Relaxed structures from a DFT study of B on Si's site next to B on Si's site in SiC (F-43m); 3C polytype

They can include metastable forms, forms that only their symmetry keeps from distorting, and reference structures, such as a clean host or a free molecule. Many lattices were held, and may come from another functional. Learned potentials proposed many of the starting structures, and made any amorphous part.

A supercell with the defect (2 B, 108 C and 106 Si atoms, charge -1, net moment 1 μB), relaxed in HSE06:
216
Lattice="0 13.0701 0 -13.0701 0 0 0 0 13.0701" pbc="T T T"
Si -4.36 0.003 -0.001
Si -2.174 2.18 0
Si -2.177 6.533 -0.001
Si -4.358 8.713 -0.001
C -11.98 1.091 1.085
C -7.626 1.09 1.086
C -3.273 1.092 1.093
C -9.802 3.267 1.087
C -5.449 3.267 1.089
C -1.082 3.268 1.091
C -11.976 5.442 1.091
C -7.625 5.443 1.09
C -3.268 5.444 1.09
C -9.801 7.617 1.092
C -5.448 7.623 1.09
C -1.087 7.622 1.091
C -11.979 9.801 1.088
C -7.626 9.802 1.089
C -3.268 9.804 1.09
C -9.802 11.983 1.083
C -5.449 11.984 1.092
C -1.089 11.983 1.087
Si -10.893 -0.001 2.172
Si -6.541 0.006 2.183
Si -2.181 0.002 2.179
Si -13.063 2.177 2.182
Si -8.716 2.178 2.175
Si -4.37 2.181 2.189
Si -10.885 4.352 2.183
Si -6.539 4.354 2.18
Si -2.178 4.355 2.183
Si -13.065 6.53 2.181
Si -8.713 6.522 2.188
Si -4.359 6.532 2.181
Si -10.889 8.707 2.179
Si -6.539 8.712 2.18
Si -2.178 8.711 2.179
Si -8.717 10.894 2.18
Si -4.36 10.894 2.18
Si 0 10.89 2.177
C -9.808 1.084 3.26
C -5.47 1.096 3.289
C -1.092 1.09 3.268
C -11.97 3.263 3.278
C -7.627 3.265 3.264
C -3.276 3.268 3.275
C -9.797 5.423 3.288
C -5.45 5.444 3.27
C -1.082 5.441 3.275
C -11.975 7.616 3.273
C -7.626 7.621 3.27
C -3.267 7.623 3.27
C -9.802 9.797 3.269
C -5.449 9.805 3.271
C -1.089 9.801 3.269
C -11.982 11.979 3.265
C -7.629 11.989 3.275
C -3.273 11.985 3.271
Si -8.727 0.009 4.366
Si -4.369 0.007 4.364
Si -0.002 0 4.356
Si -10.879 2.169 4.37
Si -6.582 2.186 4.391
Si -2.182 2.18 4.361
Si -8.708 4.313 4.391
Si -13.053 4.352 4.371
Si -4.374 4.354 4.37
Si -10.882 6.52 4.371
Si -6.543 6.528 4.363
Si -2.176 6.53 4.361
Si -13.067 8.707 4.359
Si -8.715 8.702 4.366
Si -4.36 8.713 4.36
Si -10.893 10.886 4.356
Si -6.541 10.897 4.362
Si -2.181 10.893 4.358
C -11.986 1.085 5.441
C -1.088 3.266 5.448
C -7.629 5.442 5.448
C -3.271 5.444 5.448
C -5.448 7.622 5.447
C -1.082 7.615 5.45
C -11.98 9.798 5.447
C -7.626 9.8 5.447
C -3.272 9.806 5.448
C -9.807 11.974 5.441
C -1.092 11.982 5.447
C -3.276 1.094 5.451
C -7.728 1.157 5.515
C -9.728 3.161 5.517
C -5.475 3.271 5.468
C -11.944 5.418 5.466
C -9.797 7.608 5.461
C -5.469 12.002 5.453
B -8.918 1.974 6.331
Si -10.878 0.014 6.525
Si -6.582 0.034 6.542
Si -2.182 0.005 6.537
Si -13.063 2.181 6.537
Si -4.374 2.186 6.542
Si -2.178 4.356 6.537
Si -13.049 6.519 6.539
Si -4.357 6.536 6.539
Si -10.887 8.703 6.538
Si -6.54 8.707 6.539
Si -2.174 8.714 6.537
Si -13.063 10.896 6.534
Si -8.716 10.889 6.534
Si -4.37 10.902 6.537
Si -10.819 4.316 6.58
Si -6.573 4.368 6.568
Si -8.718 6.495 6.574
C -9.727 1.16 7.518
C -5.475 1.11 7.627
C -1.088 1.091 7.623
C -11.979 3.265 7.622
C -3.271 3.268 7.625
C -1.086 5.442 7.624
C -5.439 5.456 7.628
C -11.966 7.608 7.628
C -7.624 7.621 7.625
C -3.264 7.627 7.625
C -9.802 9.8 7.623
C -5.449 9.802 7.624
C -1.082 9.805 7.624
C -11.969 11.992 7.62
C -7.627 11.977 7.622
C -3.275 11.989 7.624
C -9.728 5.371 7.698
C -7.623 3.472 7.829
Si -13.053 0.015 8.709
Si -8.708 0.035 8.669
Si -4.373 0.013 8.71
Si -10.818 2.223 8.672
Si -6.573 2.211 8.724
Si -2.178 2.181 8.712
Si -13.058 4.354 8.71
B -8.72 4.363 8.719
Si -4.361 4.359 8.715
Si -10.854 6.495 8.706
Si -6.566 6.506 8.72
Si -2.174 6.534 8.713
Si -13.058 8.706 8.711
Si -8.713 8.706 8.713
Si -4.363 8.708 8.713
Si -10.885 10.897 8.708
Si -6.539 10.893 8.711
Si -2.177 10.897 8.711
C -9.727 3.342 9.728
C -7.681 5.392 9.748
C -11.943 1.109 9.774
C -7.629 1.091 9.799
C -3.271 1.091 9.8
C -5.439 3.271 9.812
C -1.086 3.267 9.799
C -11.978 5.444 9.801
C -3.265 5.447 9.804
C -9.802 7.621 9.801
C -5.455 7.616 9.801
C -1.085 7.624 9.802
C -11.976 9.805 9.799
C -7.625 9.803 9.8
C -3.268 9.803 9.801
C -9.796 12.001 9.779
C -5.45 11.983 9.801
C -1.082 11.989 9.797
Si -10.882 0.015 10.876
Si -6.543 0.007 10.884
Si -2.176 0.004 10.886
Si -13.049 2.183 10.875
Si -8.718 2.218 10.851
Si -4.357 2.182 10.892
Si -10.854 4.35 10.851
Si -6.566 4.364 10.862
Si -2.174 4.356 10.89
Si -13.061 6.53 10.886
Si -8.71 6.505 10.861
Si -4.363 6.533 10.89
Si -10.886 8.708 10.884
Si -6.539 8.708 10.889
Si -2.177 8.713 10.889
Si -13.065 10.895 10.886
Si -8.713 10.902 10.878
Si -4.359 10.894 10.889
C -9.797 1.105 11.964
C -5.448 1.09 11.979
C -1.082 1.093 11.972
C -11.965 3.271 11.965
C -7.624 3.268 11.978
C -3.264 3.268 11.983
C -9.802 5.444 11.977
C -5.455 5.444 11.973
C -1.085 5.445 11.981
C -11.978 7.623 11.98
C -7.627 7.615 11.972
C -3.267 7.624 11.98
C -9.801 9.805 11.973
C -5.448 9.804 11.98
C -1.087 9.804 11.979
C -11.975 11.987 11.972
C -7.626 11.983 11.977
C -3.267 11.984 11.979
Si -13.067 0.003 13.063
Si -8.715 0.01 13.058
Si -10.887 2.182 13.058
Si -6.54 2.183 13.063
Si -13.057 4.354 13.061
Si -8.713 4.356 13.062
Si -4.363 4.357 13.065
Si -10.886 6.528 13.064
Si -6.539 6.532 13.065
Si -13.067 8.711 13.068
Si -8.713 8.707 13.063
Si -10.889 10.893 13.063
Si -6.539 10.894 13.068
Si -2.178 10.893 13.068
